Simulation summary

| formula | space group | case | method | result |
|---|---|---|---|---|
| Mg2C3 | C2/m | neutral Mg vacancy, Mg-rich | r²SCAN | formation energy 3.11 eV |
| orthorhombic Sr2MoO4(010) surface | Pbca, #61 | terminated by O over Sr, from the bulk band edges | r²SCAN+U | ionization potential 2.35 eV |